[EAM (force field)] rhombohedral Ti₂Mg₅ (space group R3̄m): lowest optical phonon at the zone centre (negative if imaginary) = 43.47 cm⁻¹
[MACE-MPA-0 (machine-learned potential)] cubic Cr₆GaGe (space group Pm3̄): volume = 12.1 Å³/atom
[MACE-MPA-0 (machine-learned potential)] tetragonal Ta₅Ni (space group P4/mmm) (remark: without LO-TO splitting): top optical phonon = 161 cm-1
[r²SCAN+SOC] tetragonal Ba₄Mg₃Cd (space group P4/mmm): density of states within about 0.2 eV of the Fermi level = 0.789 states/eV per atom
[HSE06] triclinic YSc₂GaN₄ (space group P1), P1 order with 54% unlike pairs: computed band gap = 1.63 eV
[DD-PBE0] trigonal KCdCrBr₆ (space group P312), +1% biaxial strain in the (0001) plane, other dimensions held: net moment = 0.33 μB/atom
[PET-OMat-S (machine-learned potential)] orthorhombic Ba₂IrPtIn₄ (space group Amm2), -1% uniaxial strain along [010]: energy relative to the unstrained cell = 0.327 meV/atom, uniaxial stress, positive in tension = -0.426 GPa
[PBEsol] trigonal SrBa₂As₂ (space group P3̄m1): volume = 35.0 Å³/atom